Calculated properties

With r2SCAN meta-GGA, we obtain for the P_{Si}-P_{Si} associate in sinoite (disilicon dinitride oxide) (lowest formation energy configuration for each q) (remark: not checked against measurements) an Ω_rel at q = 0 of -0.7 Å^3, a slope of the defect formation energy versus biaxial strain in the (001) plane (tensile positive) for charge state 0 of -37 meV/% and a strain coefficient of the formation energy for uniaxial stress along [100], tension positive, charge state q = 0 of 45 meV/%.
Calculations on the B_{Ga}-Cd_{Ga} associate in wurtzite gallium mononitride (lowest formation energy configuration for each q) with HSE06 hybrid DFT (remark: not checked against measurements) yield an Ω_rel at q = 0 of -4.5 Å^3, a slope of the defect formation energy versus biaxial strain in the (001) plane (tensile positive) for charge state 0 of 87 meV/%, a minimum ∂E_form/∂ε over orientations, uniaxial tension along [100] with lateral relaxation, charge state 0 of 12 meV/% and a rate of change of the formation energy with uniaxial-stress tensile strain along [100], q = 0, highest value over orientations of 57 meV/%.
With HSE06 hybrid DFT, we obtain for the Al_{Si}-As_{Si} associate in alpha-quartz silicon(IV) oxide [P3221] (lowest formation energy configuration for each q) (remark: the pair may not be bound; not checked against measurements) a relaxation volume (charge state -2, electron reservoir at the VBM) of 25.3 Å^3, a relaxation volume for q = -2, E_F at the CBM of -8.4 Å^3, a slope of defect formation energy vs. (001) biaxial tensile strain, charge state -2, Fermi level at VBM of -62 meV/%, a rate of change of the formation energy with uniaxial-stress tensile strain along [100], q = -2, Fermi energy at the valence band edge, lowest value over orientations of -42 meV/% and a strain coefficient of the formation energy (tension positive) for uniaxial loading along [100] with free lateral relaxation, most positive over orientations, charge -2, Fermi level at E_V of -17 meV/%.
Calculations on N_{i} in Ti2AlC (titanium aluminum carbide) [P63/mmc] (most stable position, N coordination: 3 Al + 2 Ti) with r2SCAN meta-GGA (remark: rough, from a coarse k-mesh) yield a relaxation volume of -0.3 Å^3.
Calculations on He_{i} in intermetallic Mo3Al [Pm-3n] (most stable position, He coordination: 3 Mo + 2 Al) with r2SCAN meta-GGA (remark: rough, from a coarse k-mesh) yield a relaxation volume of 6.4 Å^3.
Calculations on the Al_{Zr}-Ta_{Zr} associate in m-zirconium(IV) oxide (lowest formation energy configuration for each q) with DD-r2SCAN (remark: not checked against measurements) yield an Ω_rel at q = 0 of -8.7 Å^3, a slope of the defect formation energy versus biaxial strain in the (001) plane (tensile positive) for charge state 0 of 280 meV/% and a strain coefficient of the formation energy for uniaxial stress along [100], tension positive, charge state q = 0 of 54 meV/%.
With r2SCAN meta-GGA, we obtain for the Pt_{Si}-H_{i} associate in diamond cubic elemental silicon (lowest formation energy configuration for each q) a relaxation volume (charge state +1, electron reservoir at the VBM) of 1.3 Å^3, a relaxation volume for q = +1, E_F at the CBM of -1.5 Å^3, a lowest (most negative or least positive) strain derivative of the formation energy among defect orientations, (001) biaxial tension, charge state +1, Fermi level at the valence band maximum of -82 meV/%, a maximum dE_f/dε over defect orientations for biaxial tensile strain in the (001) plane, q = +1, E_F at the VBM of 26 meV/%, a rate of change of the formation energy with uniaxial-stress tensile strain along [110], q = +1, Fermi energy at the valence band edge, lowest value over orientations of -105 meV/% and a strain coefficient of the formation energy (tension positive) for uniaxial loading along [110] with free lateral relaxation, most positive over orientations, charge +1, Fermi level at E_V of 28 meV/%.
With HSE06 hybrid DFT, we obtain for the N_{O}-N_{O} associate in theta-aluminum(III) oxide (lowest formation energy configuration for each q) (remark: the pair may not be bound; not checked against measurements) a relaxation volume (charge state -2, electron reservoir at the VBM) of 7.8 Å^3, a relaxation volume for q = -2, E_F at the CBM of -6.8 Å^3, a slope of defect formation energy vs. (001) biaxial tensile strain, charge state -2, Fermi level at VBM of -165 meV/% and a ∂E_form/∂ε for [100] uniaxial loading with free lateral relaxation, tensile strain positive, charge -2, Fermi energy at the VBM of -53 meV/%.
Calculations on Si on Al's site next to Te on As's site in zinc-blende AlAs [F-43m] (in its lowest form at each charge) with HSE06 hybrid DFT (remark: the pair may not be bound; not checked against measurements) yield a relaxation volume (charge state +2, electron reservoir at the VBM) of 8.4 Å^3, a relaxation volume for q = +2, E_F at the CBM of 1.5 Å^3, a slope of defect formation energy vs. (001) biaxial tensile strain, charge state +2, Fermi level at VBM of -42 meV/%, a rate of change of the formation energy with uniaxial-stress tensile strain along [110], q = +2, Fermi energy at the valence band edge, lowest value over orientations of -23 meV/% and a strain coefficient of the formation energy (tension positive) for uniaxial loading along [110] with free lateral relaxation, most positive over orientations, charge +2, Fermi level at E_V of -17 meV/%.
Calculations on interstitial B in Ni2Al3 [P-3m1] (another low site, B takes a site of Ni and pushes that atom out, B next to 8 Al and 3 Ni, host Ni displaced off the lattice sites, 0.23 Å from the nearest ideal Ni site) with r2SCAN meta-GGA (remark: rough, from a coarse k-mesh) yield a relaxation volume of -1.4 Å^3.
With r2SCAN meta-GGA, we obtain for the Sc_{B}-v_{B} associate in boron nitride [F-43m] (in the lowest-energy configuration along its migration path) (remark: not checked against measurements) a relaxation volume (charge state -3, electron reservoir at the VBM) of 16.1 Å^3 and a relaxation volume for q = -3, E_F at the CBM of 14.5 Å^3.
With DD-r2SCAN, we obtain for the Ca_{Al}-Ti_{Al} associate in wurtzite aluminium nitride [P63mc] (lowest formation energy configuration for each q) (remark: not checked against measurements) a relaxation volume (charge state -1, electron reservoir at the VBM) of 17.6 Å^3, a relaxation volume for q = -1, E_F at the CBM of 10.6 Å^3, a slope of defect formation energy vs. (001) biaxial tensile strain, charge state -1, Fermi level at VBM of -570 meV/%, a rate of change of the formation energy with uniaxial-stress tensile strain along [100], q = -1, Fermi energy at the valence band edge, lowest value over orientations of -203 meV/% and a strain coefficient of the formation energy (tension positive) for uniaxial loading along [100] with free lateral relaxation, most positive over orientations, charge -1, Fermi level at E_V of -202 meV/%.